Within DFT (PBEsol), the point defect Y<sub>C</sub> in cubic diamond (carbon) (neutral charge state with 1 unpaired electron) (remark: from a small supercell, whose images affect the defect strongly; rough, as its distortion may be an artifact of one k-point) is found to have a shortest Y–C interatomic distance of 1.93 angstrom, a separation of yttrium from its 2nd nearest neighbouring carbon atom of 1.94 angstrom, an Y–C distance (3rd nearest C atom) of 1.97 angstrom and an Y–C distance (4th nearest C atom) of 2.07 angstrom.